We ran r²SCAN+rVV10 on Pm-3m ScPt3(110) on Fm-3m RbBr(110) (remark: this method failed a lab check: work of separation) and found that its work of separation is 0.772 J/m². When I-42m NiSi3P4(102)/P3121 GaAsO4(01-12) is calculated with r²SCAN+rVV10, the work of separation is 1.26 J/m², the shortest distance across is 1.67 Å and the interface dipole is -1.00 eV. When the interface between Pd(111) and LaScO3(001) (orthorhombic perovskite structure) is calculated with r²SCAN+rVV10 (remark: this method failed a lab check: a work of adhesion's change between two substrates), the work of separation is 1.50 J/m², the work of adhesion (at most twice the metal's surface energy) is 1.50 J/m² and the contact angle is 102 degrees. When F-43m InSb(100)/P-3m1 Pr2O3(0001) is calculated with r²SCAN+rVV10, the work of separation is 0.573 J/m², the shortest distance across is 2.19 Å and the interface dipole is 0.630 eV. When I-42d CuAlS2(110) on R-3m CaGa2As2(10-14) is calculated with r²SCAN+rVV10, the work of separation is 0.566 J/m², the shortest distance across is 2.32 Å and the interface dipole is 1.31 eV. When Pnma BaH2(001)/P63mc CdS(10-10) is calculated with r²SCAN+rVV10, the work of separation is 1.28 J/m², the shortest distance across is 1.83 Å and the interface dipole is -1.81 eV. We ran r²SCAN+rVV10 on I4/mmm Sm2O2Te(101)/P63/mmc MoSe2(0001) and found that its work of separation is 0.535 J/m², its shortest distance across is 3.09 Å and its interface dipole is -1.82 eV. When Pm-3m CoAl(100)/Fm-3m ThN(100), coincidence cell 2 is calculated with r²SCAN+rVV10, the work of separation is 3.74 J/m², the shortest distance across is 2.05 Å and the contact potential is 1.88 eV. We ran r²SCAN+rVV10 on P-421c Pd4Se(001)/P-421c Pd4S(001), coincidence cell 3 and found that its work of separation is 3.45 J/m², its shortest distance across is 2.64 Å and its contact potential is -0.0184 eV. When I4/mmm La2O2Te(101)/F-43m GaAs(111)A, coincidence cell 3 is calculated with r²SCAN+rVV10, the work of separation is 0.837 J/m², the shortest distance across is 2.00 Å and the interface dipole is -2.41 eV. We ran r²SCAN+rVV10 on Cmcm Sr2Ta2O7(010)/F-43m LiAlSi(100) and found that its work of separation is 1.13 J/m², its shortest distance across is 1.79 Å and its interface dipole is -0.558 eV. When Pm-3m NdHg(111)/Fm-3m HfO2(111) is calculated with r²SCAN+rVV10 (remark: this method failed a lab check: work of separation), the work of separation is 0.999 J/m². We ran r²SCAN+rVV10 on F-43m AlSb(110) on Fm-3m CaO(100), fit 2 and found that its work of separation is 0.501 J/m², its shortest distance across is 1.76 Å and its interface dipole is 1.55 eV. We ran r²SCAN+rVV10 on Fm-3m SrF2(110)/C2/m Ga2O3(100) and found that its work of separation is 0.727 J/m², its shortest distance across is 1.95 Å and its interface dipole is -1.56 eV. When R3m Sb2TeSe2(0001)/F-43m InP(111)A, coincidence cell 2 is calculated with r²SCAN+rVV10, the work of separation is 0.405 J/m², the shortest distance across is 3.20 Å and the interface dipole is -0.401 eV. When P63/mmc Hf3Al3C5(0001)/P-3m1 AgScSe2(10-10) is calculated with r²SCAN+rVV10 (remark: this method failed a lab check: work of separation), the work of separation is 1.78 J/m².